DFT results

A two-dimensional crystal of S1 Te1 W1 was studied in rev-vdW-DF2 (remark: doubtful), where its ionization potential (IP) equals 5.85 eV.

Within DFT-PBE, rhombohedral bismuth aluminum oxide (BiAlO3) (space group R3m, #160) (+1.5% strain along [11-20], no Poisson relaxation) is found to have a hole conductivity effective mass (directional harmonic mean) of 1.411 m₀, an E_strain of 1.999 meV per atom and a σ_uniaxial (tensile > 0) of 3.935 GPa.

Within DFT-PBE, monoclinic tungsten tantalum silicide (W2TaSi6) (space group C2/m, #12) is found to have a density of electronic states g(E) within roughly 0.2 eV on either side of the Fermi level of 0.248 states/eV per atom.

Within PBE+D3(BJ), hexagonal tantalum molybdenum sulfide (TaMoS4) (space group P-6m2, #187) (+3% biaxial strain parallel to (0001), zero out-of-plane strain) is found to have an average distance from each atom to its closest neighbor of 2.457 angstrom, a shortest Ta–neighbor distance in the first coordination shell of 2.473 angstrom and a distance from Ta to its farthest first-shell neighbor of 2.473 angstrom.

monoclinic C2 Ge1 Si1 (space group C2/m, #12) was studied in PET-OMat-S (machine-learned potential), where its average volume per atom equals 11.4 Å3/atom.

Within MACE-MPA-0 (machine-learned potential), a sheet of HfVS2Se2 is found to have a formation energy of -1.07 eV/atom.

rhombohedral HfZrNi2Sn2 intermetallic (space group R3m, #160) (+2% uniaxial strain parallel to [0001]) was studied in PET-MAD-S 1.6+D3(BJ) (machine-learned potential), where its E_strain equals 3.751 meV per atom and its σ_uniaxial (tensile > 0) equals 3.207 GPa.

zinc oxide (+3% biaxial strain parallel to (0001), zero out-of-plane strain) was studied in DFT-PBEsol, where its lowest ω_opt(Γ) (< 0 if imaginary) equals 95.80 cm^-1.

tetragonal WNbCo6 intermetallic (space group P4/mmm, #123) (under biaxial strain of +3.6% in the (001) plane) was studied in PET-MAD-S 1.6 (machine-learned potential), where its average volume per atom equals 11.9 Å3/atom.

Within PET-OMat-S+D3(BJ) (machine-learned potential), orthorhombic antimony oxybromide (space group Pnma, #62) is found to have a lowest ω_opt(Γ) (< 0 if imaginary) of 38.63 cm^-1.

rhombohedral bismuth ruthenium oxide (BiRuO3) (space group R3c, #161) (sheared by +4.5% between the [0001] and [1-100] axes) was studied in DFT-PBEsol, where its density of electronic states g(E) within roughly 0.2 eV on either side of the Fermi level equals 0.626 states/eV per atom, its E_strain equals 6.561 meV per atom and its τ equals 3.966 GPa.

trigonal strontium calcium fluoride (SrCa2F6) (space group P-3m1, #164) was studied in SevenNet-l3i5 (machine-learned potential), where its formation energy equals -3.97 eV/atom.